r2SCAN meta-GGA predicts that a (010)-oriented BaAs₃ surface [P2₁/c, #14] (3.9 Å thick layer) has a surface energy γ of 0.50 J/m2. DFT (PBEsol) gives a (100)-oriented BaRuP surface [P4/nmm, #129] (8.1 Å thick layer) a surface energy γ of 1.07 J/m2. MS-PBEl gives the (10-11) surface of ZrCr6Ge6 [P6/mmm] (11.5 Å film) (remark: doubtful: it includes the strain energy of another functional's geometry) a surface energy γ of 1.86 J/m2. DFT-LDA gives a (001)-oriented CoS₂Cl₂ surface [C2/m, #12] (13.9 Å thick layer) (remark: doubtful: it includes the strain energy of another functional's geometry) a surface energy γ of 0.46 J/m2. WC gives a (010)-oriented CsCNSe surface [Pnma, #62] (9.5 Å thick layer) (remark: doubtful: it includes the strain energy of another functional's geometry) a surface energy γ of 0.10 J/m2. r2SCAN meta-GGA gives a (010)-oriented magnesium orthogermanate surface [Pbam, #55] (18.0 Å thick layer) (remark: doubtful: the reference from which the result counts may be unsound) a surface energy γ of 1.41 J/m2. DFT (PBEsol) gives the (11-20) surface of Hf2AsP [P63/mmc] (3.7 Å film) a surface energy γ of 1.48 J/m2. MACE-MPA-0 (machine-learned potential) predicts that a (10-10)-oriented YNi₂In surface [P6₃/mmc, #194] (3.8 Å thick layer) has a surface energy γ of 1.43 J/m2.